orthorhombic inverse perovskite Sr3SiO, free holes by r2SCAN+SOC (remark: The undoped crystal's own electrons and holes change the coefficient by 10 μV/K or more up to 10¹⁸ per cm³ at 600 K and up to 10¹⁹ at 900 K, and the second set's often at heavier doping and lower temperature too. Those values hang on the gap, and on giving electrons and holes the same relaxation time. r2SCAN usually makes a gap too narrow. HSE06 gives these bands a gap of 0.71 eV) → absolute Seebeck coefficient S(T = 900 K) at doping level N = 1e+21 cm⁻³ 79 μV/K
D024 HfPt3, electrons in the conduction band by r2SCAN+SOC (remark: The undoped crystal's own electrons and holes change the coefficient by 10 μV/K or more up to 10²¹ per cm³ at 300 K, up to 10²¹ at 600 K and up to 10²¹ at 900 K, and the second set's often at heavier doping and lower temperature too. Those values hang on the overlap, and on giving electrons and holes the same relaxation time) → absolute Seebeck coefficient S(T = 900 K) at doping level N = 1e+19 cm⁻³ -1 μV/K
Ag4TeO5 [I4/m], holes by HSE06+SOC → absolute Seebeck coefficient S(T = 900 K) at doping level N = 1e+18 cm⁻³ -339 μV/K, absolute Seebeck coefficient S(T = 900 K) at doping level N = 1e+19 cm⁻³ 428 μV/K, absolute Seebeck coefficient S(T = 900 K) at doping level N = 1e+20 cm⁻³ 466 μV/K, absolute Seebeck coefficient S(T = 900 K) at doping level N = 1e+21 cm⁻³ 272 μV/K
Mg4CdS5 [#156], electrons in the conduction band by r2SCAN+SOC → absolute Seebeck coefficient S(T = 900 K) at doping level N = 1e+18 cm⁻³ -452 μV/K, absolute Seebeck coefficient S(T = 900 K) at doping level N = 1e+19 cm⁻³ -255 μV/K, absolute Seebeck coefficient S(T = 900 K) at doping level N = 1e+20 cm⁻³ -74 μV/K